First-principles data

Sn₄OF₆(010) surface (P2₁2₁2₁)
functional: DFT (r2SCAN)
surface energy per unit area: 0.13 J/m^2